We ran harmonic transition-state theory on RPBE//rev-vdW-DF2 on cyclo[CH2CH2CH2CH2CH2CH2]* + * → cyclo[CH2CH2CH2CH2CH2CH]* + H* over W(110) and found that its log10 of the reverse rate constant in s⁻¹ at 300 °C, per site at unit coverages is 3.6 and its log₁₀ of the surface reaction probability per collision from the gas phase at 300 °C is -13.0.